Q: What does r2SCAN+rVV10 give for C$_{12}$H$_8$ClNO$_5$S in P$\bar{1}$?
A: The electron effective mass is 5.70 electron masses.

Task: estimate the r2SCAN meta-GGA result for YScGa2 in Amm2.
Answer: site moments (Y) 0.06 μB and site moments (Sc) 0.12 μB

Q: What does HSE06 hybrid DFT give for PbTiO4 in I41md?
A: The calculated least direct gap is 2.52 eV, the calculated band gap with spin-orbit coupling is 2.55 eV and the calculated least direct gap with spin-orbit coupling is 2.55 eV.

Q: What does r2SCAN meta-GGA give for SrMgZnSn$_2$ intermetallic in P4/nmm?
A: The reflectance (450 nm) is 55 %, the reflectance (550 nm) is 53 %, the reflectance (633 nm) is 45 % and the reflectance (650 nm) is 45 %.

Q: What does r2SCAN meta-GGA give for recoil-free γ-ray resonance absorption by tin-119 in Ba$_2$Mg$_3$AlSn$_4$ intermetallic in P$\bar{4}$m2?
A: The mean isomer shift against CaSnO3 or SnO2 is 2.02 mm/s.

Q: What does r2SCAN shifted to the HSE06 gap give for barium lithium orthosilicate (Li$_2$BaSiO$_4$) in P6$_3$cm?
A: The onset of direct absorption at 1 per μm is 7.18 eV, the calculated onset above band gap is 0.87 eV, the onset of direct absorption at 10 per μm is 7.41 eV, the direct absorption at 589 nm is 0.00 per μm and the efficiency of an ideal solar cell 0.5 μm thick by direct absorption is 0.0 %.

Q: What does r2SCAN+rVV10 give for ScPSe$_2$S$_2$ in P$\bar{1}$?
A: The mean Bader charge (Sc) is 1.82 e, the mean Bader charge (P) is 1.09 e, the mean Bader charge (Se) is -0.60 e and the mean Bader charge (S) is -0.86 e.

Q: What does r2SCAN+rVV10 shifted to the HSE06 gap give for C$_8$H$_{10}$MnN$_4$O$_6$ in P2$_1$/c?
A: The onset of direct absorption at 1 per μm is 4.19 eV, the calculated onset above band gap is 0.20 eV, the onset of direct absorption at 10 per μm is 6.17 eV, the direct absorption at 589 nm is 0.00 per μm and the efficiency of an ideal solar cell 0.5 μm thick by direct absorption is 0.0 %.

Q: What does r2SCAN+rVV10 give for rubidium magnesium protactinium selenide (Rb$_2$MgPaSe$_4$) in P2/m?
A: The volume is 29.7 Å³ per atom.

Q: What does r2SCAN meta-GGA give for Ta$_2$Sr$_3$O$_2$N$_4$ in I4/mmm?
A: The field gradient Vzz (Ta) is 54.6 ×10²¹ V/m², the field gradient's asymmetry (Ta) is 0.00, the quadrupole coupling size (Ta) is 4188 MHz, the highest NQR line (Ta) is 898 MHz, the field gradient Vzz (O) is 0.45 ×10²¹ V/m² and the field gradient's asymmetry (O) is 0.00.

Q: What does r2SCAN+rVV10 give for yttrium cobalt carbide (Y$_2$CoC) in Immm (remark: metallic, and in good metals electrons carry most of the heat)?
A: The bulk over shear modulus is 1.75, the longitudinal sound speed is 4.95 km/s, the transverse sound speed is 2.82 km/s, the mean sound speed is 3.14 km/s, the Debye temperature is 342 K and the minimum lattice thermal conductivity is 0.79 W/(m K).

Q: What does r2SCAN meta-GGA give for TaNb4V in P4/mmm?
A: The states at the Fermi level is 1.22 per eV per atom.

Task: estimate the r2SCAN+rVV10 result for Rb2SrInSb2 in Ibam.
Answer: states at the Fermi level per eV per atom of its element (Sr 4d) 0.18, states at the Fermi level per eV per atom of its element (In 5s) 0.44, states at the Fermi level per eV per atom of its element (In 5p) 0.068, states at the Fermi level per eV per atom of its element (Sb 5s) 0.023 and states at the Fermi level per eV per atom of its element (Sb 5p) 0.32

Task: estimate the r2SCAN+U+rVV10 result for gadolinium bismuth copper oxide (GdBiCuO$_4$) in I4mm.
Answer: calculated band gap 0.91 eV

Task: estimate the r2SCAN shifted to the HSE06 gap result for yttrium bismuth oxide (Y$_3$Bi$_5$O$_{12}$) in I$\bar{4}$3m.
Answer: refractive index at long wavelengths 2.18, electronic permittivity 4.73, refractive index at 589 nm 2.26, Abbe number 18, onset of direct absorption at 1 per μm 3.89 eV and calculated onset above band gap 0.00 eV

Task: estimate the r2SCAN+rVV10 result for C13H10N2O3 in P-1.
Answer: energy above hull 308 meV/atom, cohesive energy 5.18 eV/atom and density 1.52 g/cm³